Computed values

Within GGA-PBE, Cs2BrCl (P4/mmm, tetragonal) is found to have a volume of 39.7 Å^3/atom.

A nanosheet of Sn2SSe (P2_1/m, monoclinic) (1L) was studied in HSE03, where its calculated E_g^dir equals 1.484 eV.

Within SevenNet-0 (machine-learned potential), O-site N (NO) (site 2 of 8) in Mg3Zn5O8 (Pm, monoclinic) (site fraction 1/16) is found to have a substitution energy E_sub of 4.18 eV.

Pt2Mo-type MoNi2(001) (thickness t = 3.8 Å) was studied in GGA-PBE (remark: doubtful: it includes the strain energy of another functional's geometry), where its E_surf equals 2.56 J/m².